DFT results

- a-HfO2 (6.7 OH/nm²), surface O atom (bonded to H and Hf, and to Si of the adsorbate; 2.0 Å below the adsorbate-free surface's top heavy atom; one of 2 alike) beside intact adsorbed SiF4, surface concentration Γ = 0.84 nm⁻²: HSE06 ΔSCF on r²SCAN+rVV10 geometries (remark: its lab check passed, but had no case like this; one small patch, and a learned potential made the glass) core-level O 1s binding energy (from the vacuum level of the adsorbate-free surface, calibrated to one measured line) 536.86 eV, core-level O 1s binding-energy shift (relative to the substrate's own line) 2.51 eV
- SiO2 (amorphous, Si-CH3 coverage 4.1 nm⁻²), O atom (bonded to C and Al, and to Si of the surface) of intact adsorbed AlMe2(OiPr), surface concentration Γ = 0.69 nm⁻²: r²SCAN ΔSCF on r²SCAN+rVV10 geometries (remark: its lab check passed, but had no case like this; one small patch, and a learned potential made the glass) core-level O 1s binding energy (from the vacuum level of the adsorbate-free surface, calibrated to one measured line) 537.95 eV, core-level O 1s binding-energy shift (relative to the substrate's own line) 0.62 eV, initial-state part of the O 1s shift (relative to the substrate's own line) 0.96 eV, final-state (screening) part of the O 1s shift (relative to the substrate's own line) -0.34 eV
- TiN(111) with a complete O monolayer at the would-be N positions and 1/3 ML of H bound to O, surface O atom (bonded to 3 Ti; 0.1 Å below the surface's top heavy atom; one of 8 alike): PBEsol ΔSCF on r²SCAN+rVV10 geometries (remark: its lab check passed, but had no case like this; an idealized termination) core-level O 1s binding energy (from the Fermi level, calibrated to one measured line) 530.24 eV
- NH2- and H-passivated Si(100)-2×1 (one of each per dimer, NH2 lining one side of the row and H the other), O atom (in ClMoO2; bonded to Mo; one of 2 alike) of the adsorbed product of the step N-H* + MoO2Cl2 → N-MoO2Cl* + HCl, surface concentration Γ = 0.85 nm⁻²: PBEsol ΔSCF on r²SCAN+rVV10 geometries (remark: its lab check passed, but had no case like this; the product may have lower forms; less sure, as electrons probably drifted into a level that the hole pulls down) core-level O 1s binding energy (from the vacuum level of the adsorbate-free surface, calibrated to one measured line) 535.09 eV
- O(2×2)/Ru(0001) surface with hcp-site O at 1/4 ML coverage, O atom (bonded to C) of intact adsorbed CO, surface concentration Γ = 0.99 nm⁻²: PBEsol ΔSCF on r²SCAN+rVV10 geometries core-level O 1s binding energy (from the Fermi level, calibrated to one measured line) 531.87 eV
- orthorhombic Hf0.5Zr0.5O2 slab between the (111) surfaces of two TiN electrodes, with a further 5.6 O atoms per square nanometre, O atom (bonded to 3 Ti at 2.05 to 2.36 Å and 1 Hf at 2.08 Å; 2.1 Å from the defect's centre; 1.3 Å outside the electrode's outer plane that the polarization points towards) at interstitial H (2.5 Å into the orthorhombic Hf0.5Zr0.5O2 from the electrode's outer plane that the polarization points towards) in a stack: PBEsol ΔSCF on r²SCAN geometries (remark: atoms' shifts narrowly missed their lab check; one small model of the interface; the oxide has a head-to-head domain wall; the oxide's binding energies are probably too high) core-level O 1s binding energy (from the Fermi level, calibrated to one measured line) 531.49 eV
- metal-insulator-metal stack (amorphous Al2O3, W(110) electrodes, O excess of 6.2 atoms/nm²), O atom (bonded to 3 Al at 1.85 to 2.10 Å and 1 W at 2.11 Å; 2.1 Å into the amorphous Al2O3 from the electrode's outer plane) in a stack: LAK ΔSCF on r²SCAN geometries (remark: atoms' shifts narrowly missed their lab check; one small model of the interface; the stack has a lower, rebuilt form; the oxide's binding energies are probably too high) core-level O 1s binding energy (from the Fermi level, calibrated to one measured line) 531.00 eV
- adsorbate-free Cu (111) facet, O atom (bonded to S) of intact adsorbed MeSO3H, surface concentration Γ = 1.14 nm⁻²: r²SCAN ΔSCF on r²SCAN+rVV10 geometries (remark: its lab check passed, but had no case like this) core-level O 1s binding energy (from the Fermi level, calibrated to one measured line) 532.27 eV
- hydroxyl-covered (0001) face of alpha-Al2O3 bearing 15.3 bridged OH groups per square nanometre, surface O atom (bonded to H and Al, and to Al of the adsorbate; donating 2 H bonds to O; 0.2 Å above the adsorbate-free surface's top heavy atom) beside intact adsorbed AlMeCl2, surface concentration Γ = 0.73 nm⁻²: r²SCAN ΔSCF on r²SCAN+rVV10 geometries (remark: its lab check passed, but had no case like this) core-level O 1s binding energy (from the vacuum level of the adsorbate-free surface, calibrated to one measured line) 536.65 eV, core-level O 1s binding-energy shift (relative to the substrate's own line) 2.41 eV, initial-state part of the O 1s shift (relative to the substrate's own line) 1.95 eV, final-state (screening) part of the O 1s shift (relative to the substrate's own line) 0.46 eV
- a-InGaZnO4 (6.9 OH/nm²), surface O atom (bonded to Ga and 2 Zn; 2.8 Å below the adsorbate-free surface's top heavy atom) beside intact adsorbed pyridine, surface concentration Γ = 0.86 nm⁻²: r²SCAN ΔSCF on r²SCAN+rVV10 geometries (remark: its lab check passed, but had no case like this; one small patch, and a learned potential made the glass; the surface is metastable, as it has a lower form; a bond of the surface opens) core-level O 1s binding energy (from the vacuum level of the adsorbate-free surface, calibrated to one measured line) 534.72 eV, core-level O 1s binding-energy shift (relative to the substrate's own line) 0.17 eV, initial-state part of the O 1s shift (relative to the substrate's own line) -0.23 eV, final-state (screening) part of the O 1s shift (relative to the substrate's own line) 0.40 eV
- monoclinic ZrO2(-111) hydroxylated to 4.5 bridged OH groups/nm², surface O atom (bonded to H and 3 Zr; donating an H bond to O; 1.3 Å below the adsorbate-free surface's top heavy atom) beside reacted tBuCOOH (split into C5H9O2 (on Zr) and H (on O)), surface concentration Γ = 0.75 nm⁻²: HSE06 ΔSCF on r²SCAN+rVV10 geometries (remark: its lab check passed, but had no case like this; other products may be lower) core-level O 1s binding energy (from the vacuum level of the adsorbate-free surface, calibrated to one measured line) 536.17 eV, core-level O 1s binding-energy shift (relative to the substrate's own line) 1.54 eV
- amorphous HfO2 between TaN(001) electrodes with 4.8 more O per nm², O atom (bonded to 3 Hf at 2.09 to 2.33 Å and 1 Ta at 2.10 Å; 2.0 Å into the amorphous HfO2 from the electrode's outer plane) in a stack: PBEsol ΔSCF on r²SCAN geometries (remark: atoms' shifts narrowly missed their lab check; one small model of the interface; the stack has a lower, rebuilt form; the oxide's binding energies are probably too high) core-level O 1s binding energy (from the Fermi level, calibrated to one measured line) 531.20 eV
- bare anatase TiO2(101), O atom (in Cl3MoO; bonded to Mo, and to Ti of the surface) of reacted MoOCl4 (split into Cl3MoO (on O and Ti) and Cl (on Ti)), coverage 0.86 per nm²: HSE06 ΔSCF on r²SCAN+rVV10 geometries (remark: its lab check passed, but had no case like this; other products may be lower) core-level O 1s binding energy (from the vacuum level of the adsorbate-free surface, calibrated to one measured line) 537.35 eV, core-level O 1s binding-energy shift (relative to the substrate's own line) 1.70 eV
- amorphous Si3N4 slab terminated by NH2 (4.3 nm⁻²) and NH (4.3 nm⁻²), O atom (in C4H8O; bonded to C, and to Si of the surface) of reacted butanal (inserted into a surface Si-N bond), surface concentration Γ = 0.86 nm⁻²: r²SCAN ΔSCF on r²SCAN+rVV10 geometries (remark: its lab check passed, but had no case like this; one small patch, and a learned potential made the glass; the surface is metastable, as it has a lower form; other products may be lower) core-level O 1s binding energy (from the vacuum level of the adsorbate-free surface, calibrated to one measured line) 535.31 eV
- SiO2 layer on the (001) surface of germanium, mean line of the regular O atoms inside the amorphous SiO2 in a stack: HSE06 ΔSCF (remark: one small model of the interface) core-level O 1s binding energy (from the valence band maximum of Ge, calibrated to one measured line) 532.10 eV
- O(2×1)/Mo(110) with threefold-hollow adsorption at θ_O = 0.5, surface O atom (bonded to 3 Mo, and to Hf of the adsorbate; 0.2 Å above the adsorbate-free surface's top heavy atom; one of 2 alike) beside intact adsorbed HfCp(NMe2)3, surface concentration Γ = 0.89 nm⁻²: r²SCAN ΔSCF on r²SCAN+rVV10 geometries (remark: its lab check passed, but had no case like this; at best metastable, as a reacted form is lower) core-level O 1s binding energy (from the Fermi level, calibrated to one measured line) 530.41 eV
- amorphous Al2O3 between Mo(110) electrodes, O atom (bonded to 4 Al at 1.82 to 2.08 Å; 3.1 Å into the amorphous Al2O3 from the electrode's outer plane) in a stack: PBEsol ΔSCF on r²SCAN geometries (remark: atoms' shifts narrowly missed their lab check; one small model of the interface; the stack has a lower, rebuilt form; the oxide's binding energies are probably too high) core-level O 1s binding energy (from the Fermi level, calibrated to one measured line) 531.56 eV
- 4H-SiC(0001) with a monolayer of OH (one on each top Si site), O atom (in ClMoO2; bonded to Mo; accepting an H bond from O; one of 2 alike) of the adsorbed product of the step O-H* + MoO2Cl2 → O-MoO2Cl* + HCl, surface concentration Γ = 1.02 nm⁻²: HSE06 ΔSCF on r²SCAN+rVV10 geometries (remark: its lab check passed, but had no case like this; an idealized termination; the product may have lower forms; less sure, as electrons probably drifted into a level that the hole pulls down) core-level O 1s binding energy (from the vacuum level of the adsorbate-free surface, calibrated to one measured line) 535.44 eV
- gaseous butylphosphonic acid (BuPO3H2), O atom (bonded to H and P; one of 2 alike), single molecule in vacuum: HSE06 ΔSCF on r²SCAN+rVV10 geometries core-level O 1s binding energy (from the vacuum level, calibrated to one measured line) 539.46 eV, core-level O 1s binding-energy shift (relative to O bonded to 2 H in gaseous H2O) -0.44 eV
- gaseous dichlorodioxotungsten (WO2Cl2), O atom (bonded to W; one of 2 alike), isolated molecule: PBEsol ΔSCF on r²SCAN+rVV10 geometries (remark: its lab check passed, but lacked some of these elements) core-level O 1s binding energy (from the vacuum level, calibrated to one measured line) 538.22 eV, core-level O 1s binding-energy shift (relative to O bonded to 2 H in gaseous H2O) -1.68 eV
- a-HfO2/a-SiO2 between TiN(001) electrodes with 1.7 extra O atoms per nm², O atom (bonded to 1 Si at 1.65 Å and 2 Hf at 2.12 to 2.35 Å; bonded to the added Si; 4.4 Å into the amorphous HfO2 from the electrode's outer plane) at Si on Hf's site (3.4 Å into the amorphous HfO2 from the electrode's outer plane) in a stack: LAK ΔSCF on r²SCAN geometries (remark: atoms' shifts narrowly missed their lab check; one small model of the interface; includes a wider rearrangement of the stack; the oxide's binding energies are probably too high) core-level O 1s binding energy (from the Fermi level, calibrated to one measured line) 531.98 eV
- pristine NiAl(110), O atom (bonded to C and Si, and to Al of the surface; O-C 1.44 Å, O-Si 1.95 Å, O-surface Al 1.85 Å; one of 2 alike) of intact adsorbed Si(OEt)4, surface concentration Γ = 1.08 nm⁻²: r²SCAN ΔSCF on r²SCAN+rVV10 geometries (remark: its lab check passed, but had no case like this; partly dissociated, with a bond stretched by over 18%) core-level O 1s binding energy (from the Fermi level, calibrated to one measured line) 531.70 eV
- (100)-oriented Si0.5Ge0.5 in the 2×1 dimer reconstruction with one chemisorbed H at every dimer atom, O atom (in C5H3F6O2; bonded to H and C; donating an H bond to O) of reacted hexafluoroacetylacetone (enol) (turned into C5H3F6O2 (with H from the slab, on Si)), surface concentration Γ = 0.82 nm⁻²: HSE06 ΔSCF on r²SCAN+rVV10 geometries (remark: its lab check passed, but had no case like this; one random arrangement of the alloy; other products may be lower) core-level O 1s binding energy (from the vacuum level of the adsorbate-free surface, calibrated to one measured line) 538.11 eV
- gaseous butanol (BuOH), O atom (bonded to H and C), isolated molecule: PBEsol ΔSCF on r²SCAN+rVV10 geometries core-level O 1s binding energy (from the vacuum level, calibrated to one measured line) 538.71 eV, core-level O 1s binding-energy shift (relative to O bonded to 2 H in gaseous H2O) -1.19 eV
- OH- and H-passivated Ge(100)-2×1 (one of each per dimer, OH lining one side of the row and H the other), surface O atom (bonded to H and Ge, and to Hf of the adsorbate; 0.1 Å above the adsorbate-free surface's top heavy atom) beside the adsorbed product of the step O-H* + HfCl4 → O-HfCl3* + HCl, surface concentration Γ = 0.78 nm⁻²: r²SCAN ΔSCF on r²SCAN+rVV10 geometries (remark: its lab check passed, but had no case like this; the product may have lower forms) core-level O 1s binding energy (from the vacuum level of the adsorbate-free surface, calibrated to one measured line) 537.02 eV
- pristine RuAl(110), O atom (in C4O4W; bonded to C; one of 2 alike) of reacted W(CO)6 (split into C4O4W (on Al and Ru) and 2 × CO (on Ru)), surface concentration Γ = 1.00 nm⁻²: PBEsol ΔSCF on r²SCAN+rVV10 geometries (remark: its lab check passed, but had no case like this; other products may be lower; a charge-transfer final state, so the main line may lie higher) core-level O 1s binding energy (from the Fermi level, calibrated to one measured line) 532.07 eV
- hydroxylated wurtzite ZnO(0001) (5.6 bridging OH/nm²), surface O atom (bonded to H and 2 Zn; accepting an H bond from O; 0.2 Å above the adsorbate-free surface's top heavy atom; one of 2 alike) beside reacted InMe3 (split into C2H6In (on O) and CH3 (on Zn)), surface concentration Γ = 0.92 nm⁻²: PBEsol ΔSCF on r²SCAN+rVV10 geometries (remark: its lab check passed, but had no case like this; the slab has an unscreened polarization field; the slab's own field lowers the top's lines by roughly 0.2 eV against the substrate's; other products may be lower) core-level O 1s binding energy (from the vacuum level of the adsorbate-free surface, calibrated to one measured line) 534.63 eV, core-level O 1s binding-energy shift (relative to the substrate's own line) 1.11 eV